Within r²SCAN, a (001)-oriented Ti5O2 surface (space group C2/c) (t_film = 8.0 Å) is found to have a near-Fermi-level density of states (DOS, window half-width ≈ 0.2 eV) of 0.803 states/eV per atom. Within r²SCAN, Zn_Al in W3Al (space group Pm-3n) (1 out of 8) is found to have a near-Fermi-level density of states (DOS, window half-width ≈ 0.4 eV) of 0.353 states/eV per atom. Within GGA-PBEsol, Ti substituting for Ta in KLa2TaO6 (space group R3) (1 in 4) is found to have a substitution energy E_sub of 2.4 eV. As_P (6-fold site) in LaCo5P3 (space group Cmcm) (1 out of 12) was studied in PET-OMAD-S (machine-learned potential), where its substitution energy E_sub equals 0.9 eV. A neutral Ti-on-Al antisite (next to 10 Al and 2 Ti) in TiAl7 (space group Fm-3m) (32-atom cell) was studied in r²SCAN+rVV10, where its near-Fermi-level density of states (DOS, window half-width ≈ 0.4 eV) equals 0.537 states/eV per atom. a (100)-oriented YRu2CP surface (space group Cmcm) (t_film = 3.7 Å) was studied in GGA-PBEsol, where its work function Φ equals 4.2 eV. Within r²SCAN, Va_La[0] in BaLa2RuO6 (space group R-3) (cell size N_atoms = 40) is found to have a calculated width of the largest electronic gap close to EF of 0.928 eV and a calculated E_LUMO − E_HOMO of 0.000 eV. Within PBEsol+U, a (0001)-oriented americium trichloride surface (space group P6_3/m) (t_film = 4.1 Å) is found to have a net spin moment of 1.5 μ_B/atom. A neutral O interstitial in Y3PO3 (space group P-1) (28-atom cell, from the pure elements) was studied in r²SCAN, where its defect formation enthalpy ΔHf equals -3.1 eV. a (100)-oriented MnFe5Ni6 surface (space group C2/m) (t_film = 18.2 Å) was studied in GGA-PBEsol, where its E_surf equals 2.6 J/m². Within HSE, SrLaSi3 (space group Cmcm) is found to have a calculated energy gap of 0.0 eV. Os_Fe in V4FeGe3 (space group C2/c) (1 out of 4) was studied in GGA-PBEsol, where its near-Fermi-level density of states (DOS, window half-width ≈ 0.4 eV) equals 0.845 states/eV per atom, its near-EF spin polarization equals -0.20 %, its net magnetic moment of the simulation cell (spin only) equals 6.059 Bohr magnetons and its largest local magnetic moment (spin contribution) equals 1.862 Bohr magnetons. A (100) film of Pr2Pt2In (about 8 Å thick, with La for the outermost Pr) was studied in GGA-PBEsol, where its near-Fermi-level density of states (DOS, window half-width ≈ 0.2 eV) equals 1.923 states/eV per atom, its near-EF spin polarization equals 63.71 % and its largest local magnetic moment (spin contribution) equals 1.885 Bohr magnetons. SrAg2GeS4 (space group I222) was studied in r²SCAN, where its strong-absorption onset (α = 10 μm⁻¹) equals 2.817 eV, its reflectance at 589 nm equals 22.57 %, its index of refraction n for 589 nm light equals 2.810, its imaginary part of the refractive index at 589 nm equals 0.028, its index of refraction n for 193 nm light equals 2.311 and its imaginary part of the refractive index at 193 nm equals 1.780. A neutral Se-on-Si antisite in ThSiSe (space group I4/mmm) (30-atom cell) was studied in r²SCAN+D4 (remark: doubtful), where its near-Fermi-level density of states (DOS, window half-width ≈ 0.4 eV) equals 0.189 states/eV per atom. Within r²SCAN, a neutral W-on-Ta antisite in TaWGeSi3 (space group P4mm) (24-atom cell) is found to have a mean outward NN displacement Δr around the defect of -0.020 angstrom and a maximum host-atom displacement Δr_max of 0.029 angstrom.